Simulation summary

formula, symmetry, functional, result
Cu6OF11, P1, r2SCAN, electron effective mass along the a axis 2.2 mₑ; conduction-band effective mass at 27° from [1−1−1] 49 mₑ
CrUS3, Pnma, r2SCAN, E_F-referenced center of mass of the occupied S 3p partial DOS -3.95 eV
Zr2Ta, C2/m, r2SCAN, C44 53.5 GPa; C55 33.8 GPa; C66 45.6 GPa; C15 -4.4 GPa; C25 -7.9 GPa; C35 2.3 GPa
YSc2In3Se6, C2/m, r2SCAN+rVV10, "theoretical smallest direct band-gap energy E_g,dir 0.94 eV"
MnGa3, Pnma, r2SCAN, "largest on-site spin moment (sphere-integrated) 2.90 μB; mean spin splitting ⟨ΔE_s⟩ of the filled bands (topmost 1 eV) 0.093 eV; mean spin-splitting energy over the first 1 eV of the unoccupied bands 0.095 eV; highest degree of spin polarisation of an electric current 11 %; altermagnetic stabilisation energy, min E_other − min E_AM 8.7 meV per magnetic atom"
Mn2Pd3In, Cmmm, r2SCAN, "bare intraband plasma frequency ħω_p 3.79 eV; minimum principal-axis bare plasma energy ħω_p,min 2.52 eV; lowest plasmon energy 10.14 eV; solar absorptance at zero transmittance 41 %; fraction of daylight transmitted by a 10-nm-thick film 19 %; width of the hyperbolic region 0.00 eV"
CuTiS3, Pnma, r2SCAN, zz component of the Cu electric-field-gradient tensor in its principal axis system -3.09 ×10²¹ V/m²; (V_xx − V_yy)/V_zz at the Cu site 0.55; unsigned quadrupole coupling constant (QCC) of Cu 16.4 MHz; highest nuclear quadrupole resonance frequency of copper 8.61 MHz; zz component of the Ti electric-field-gradient tensor in its principal axis system -1.89 ×10²¹ V/m²; (V_xx − V_yy)/V_zz at the Ti site 0.54
Co6Zn2CN, P4/mmm, r2SCAN, "Drude plasma frequency 3.28 eV; v_F,rms 2.89 ×10⁵ m/s; ρ_0λ product 15.0 ×10⁻¹⁶ Ω m²; smallest principal plasma frequency 3.11 eV; maximum plasma energy ħω_p 3.36 eV; resistivity scaling figure of merit ρλ for the best axis 14.3 ×10⁻¹⁶ Ω m²"
C6H4Au2Cl6N2S2, C2/c, r2SCAN+rVV10, effective mass of conduction electrons along a direction inclined 19° to the reciprocal lattice vector a* 1.4 mₑ; effective electron mass in the b direction 8.0 mₑ; m_e* (19° from [001]) 24 mₑ
Ni2Cu2AuZn2, C2/m, r2SCAN, Bader partial charge averaged over Ni sites 0.00 e; Bader partial charge averaged over Cu sites -0.01 e; Bader partial charge averaged over Au sites -0.65 e; Bader partial charge averaged over Zn sites 0.34 e
LaNiRu2Ga4, R-3m, r2SCAN, width of the hyperbolic region 0.00 eV; ⟨ε_2^inter⟩ (800–2500 nm) 31
La2MgAg3Sn4, P-4m2, r2SCAN, ⟨ε_2^inter⟩ (800–2500 nm) 23
CaIn4Sn, Cmcm, r2SCAN, real part of the relative permittivity at 633 nm -29; imaginary part of the dielectric function at 633 nm 19
HgV4O10, C2/m, r2SCAN+U, magnetization 0.060 T; spin polarization at E_F 100 %
Hf2ZnAl3, R-3m, r2SCAN, heat of formation -0.5 eV per atom
La2NiSnO6, R-3, r2SCAN+U, DOS effective mass m_d* of the conduction band 3.1 mₑ; effective density of states in the conduction band at room temperature 1.4e+20 cm^-3; energy of the next same-spin conduction band above the lowest conduction band 0.32 eV; hole effective mass m_h* 1.1 mₑ; density-of-states mass m_d* for holes 2.3 mₑ; hole effective density of states (Nv) at room temperature 8.8e+19 cm^-3